First-principles data

formula  space group  functional  result
tetragonal ScNiC₂  P4/nmm, no. 129  DFT (r2SCAN)  interband ε2 (3 eV) 11; interband ε2 (5 eV) 6.0
tetragonal CrRh₂Au  P4/mmm, no. 123  DFT (r2SCAN)  electrons per atom (filled shells, Cr 3d) 4.9; band centre from the Fermi level (filled shells, Cr 3d) -2.12 eV; electrons per atom (filled shells, Rh 4d) 8.3; band centre from the Fermi level (filled shells, Rh 4d) -2.44 eV; electrons per atom (filled shells, Au 5d) 9.6; band centre from the Fermi level (filled shells, Au 5d) -4.61 eV
triclinic NiSbF₅  P1̄, no. 2  hybrid DFT (HSE06)  sizes of the largest moments within atomic spheres (Ni) 1.75 μB
hexagonal Sc₄Pt₅  P6₃/mcm, no. 193  DFT (r2SCAN)  nearest neighbours (Sc–Pt) 2.69 Å; nearest neighbours (Pt–Pt) 2.84 Å
monoclinic Y₂CO  C2/c, no. 15  hybrid DFT (HSE06)  theoretical least direct gap 0.20 eV; theoretical band gap with spin-orbit coupling 0.18 eV; theoretical least direct gap with spin-orbit coupling 0.20 eV
orthorhombic Sr₂Au₅Zn₅  Pmmm, no. 47  DFT (r2SCAN)  resistivity times mean free path along worst axis 18.2 ×10⁻¹⁶ Ω m²
CuPdRhSe4  Imma  DFT (r2SCAN)  electrons per atom (filled shells, Cu 3d) 9.7; band centre from the Fermi level (filled shells, Cu 3d) -2.47 eV; electrons per atom (filled shells, Pd 4d) 8.7; band centre from the Fermi level (filled shells, Pd 4d) -4.00 eV; electrons per atom (filled shells, Rh 4d) 7.9; band centre from the Fermi level (filled shells, Rh 4d) -2.71 eV
monoclinic Li₃ZnGa  P2₁/m, no. 11  DFT (r2SCAN)  unscreened plasma energy of free electrons 5.44 eV; least unscreened plasma energy over polarisations 3.92 eV; lowest plasmon 12.06 eV; plasmonic quality −ε1/ε2 at 633 nm 0.18; sunlight absorbed by an opaque piece 40 %; daylight through a 10 nm film 37 %
LaScAu4In2  R-3m  DFT (r2SCAN)  plasma frequency 4.56 eV; rms Fermi velocity 5.98 ×10⁵ m/s; resistivity times mean free path 15.3 ×10⁻¹⁶ Ω m²; lowest plasma frequency 4.39 eV; highest plasma frequency 4.64 eV; resistivity times mean free path along best axis 15.1 ×10⁻¹⁶ Ω m²
tetragonal MgPt₅Al₂  I4/mmm, no. 139  DFT (r2SCAN)  nearest neighbours (Pt–Al) 2.57 Å; nearest neighbours (Mg–Pt) 2.85 Å
tetragonal Na₂CaThF₈  I4̄m2, no. 119  r2SCAN+SOC  valence spin splitting 0.00 meV; conduction spin splitting 15 meV
hexagonal CaLaPd₄Ge₂  P6̄m2, no. 187  DFT (r2SCAN)  permittivity at 633 nm (ε1) -2.5; permittivity at 633 nm (ε2) 6.4